When an O atom (bonded to 2 In and 2 Ga; 2.67 Å from the defect) at an O vacancy holding two H (charge +2; as one H on metal and a hydroxyl; the missing O was bonded to 2 In and 2 Ga; nearest metals Ga at 1.8 Å, In at 2.0 Å, Ga at 2.4 Å, In at 2.6 Å and In at 3.7 Å) in amorphous InGaZnO4 quenched at 270 K/ps is calculated with HSE06 on r2SCAN geometries (remark: such values missed their lab check; a learned potential made the glass), the C_Q(¹⁷O) is 4.53 MHz.
We ran LAK on r2SCAN geometries on an O atom (bonded to 1 Ga and 3 Zn; 3.54 Å from the defect) at an O vacancy holding one H (charge -1; as H on metal; the missing O was bonded to 1 In and 2 Zn; nearest metals Zn at 1.8 Å, In at 2.1 Å, Zn at 2.8 Å, Zn at 2.8 Å and Zn at 3.0 Å) in amorphous In-Ga-Zn oxide (In:Ga:Zn = 1:3:6) (remark: such values missed their lab check; a learned potential made the glass; it may ionize in a larger cell; metals trap two of the electrons, and in HSE06 such forms are almost never as stable as charge +1) and found that its C_Q(¹⁷O) is 2.38 MHz.